Simulation summary

ilmenite-type lithium niobate in R3̄, #148 | G0W0 with spin-orbit coupling | calculated band gap 6.03 eV [experiment: LiNbO3 (R3c): band gap = 4.0 eV (approximate value)]
Be₂GeSiN₄ in I4̄, #82 | r2SCAN+rVV10 | calculated band gap 4.00 eV
Sc₂₄CrSe₂₄S₂₃ in P1, #1 | HSE06 | calculated band gap 0.00 eV
KAg2SbS4 in I-42m | r2SCAN | calculated band gap 0.75 eV
CaS3O10 in P21/c | HSE06 | calculated band gap 7.28 eV
ScAsTe in Pnma, #62 | HSE06 | calculated band gap 0.50 eV
CuIn15Te8S16 in Cm | HSEsol | calculated band gap 0.77 eV
Sm₃Co₂Ge₃ in Cmcm, #63 | r2SCAN (remark: 4f levels left out) | calculated band gap 0.00 eV
CdIn₂F₄ in I4/mmm, #139 | DD-RSH-CAM with spin-orbit coupling | calculated band gap 1.29 eV
LiScTe₂ in P3̄m1, #164, start: r²SCAN | GW (G0W0@r2SCAN) | calculated band gap 1.64 eV
BaSr₃Sn₄O₁₂ in Pm, #6 | HSE06 | calculated band gap 3.29 eV
SrP in P6̄2m, #189 | an optimally tuned hybrid with spin-orbit coupling | calculated band gap 1.45 eV
Ag5SbS4 in Cmc21 | r2SCANh | calculated band gap 1.59 eV [experiment: band gap = 1.6 eV (stephanite)]
BaBi₂O₄ in C2/m, #12 | r2SCAN+rVV10 | calculated band gap 3.05 eV
anti-Ruddlesden-Popper Ca₄Sb₂O | HSE06 | calculated band gap 1.54 eV
Y₂Ge₂O₇ (yttrium pyrogermanate) in P2₁/m, #11 | HSE06 | calculated band gap 5.60 eV
Na₄TeO₅ in P1̄, #2 | DD-RSH-CAM with spin-orbit coupling | calculated band gap 6.50 eV
LiMgAs in F-43m | HSE06 | calculated band gap 2.12 eV
HgBeS₂ in I4̄2d, #122 | HSE06 | calculated band gap 2.49 eV
Cu6TiMoSe8 in P-42m | HSE06 | calculated band gap 0.26 eV
Hf₂TiO₆ in Pbcn, #60 | DD-RSH-CAM with spin-orbit coupling | calculated band gap 6.33 eV
Mg₁₆Sn₈Ge₈BiP₃₁ in P1, #1 | r2SCANh | calculated band gap 2.12 eV
SiAsS in P1̄, #2 | HSE06 | calculated band gap 1.94 eV
MgZnTeSe in R3m, #160 | r2SCAN+rVV10 | calculated band gap 2.17 eV